Within rev-vdW-DF2, an Al-for-Si substitution (AlSi) in Ge2SiC in P-4m2, no. 115 (substitution level 1/8) is found to have a N(E) within ~0.4 eV of EF of 0.152 states/eV per atom.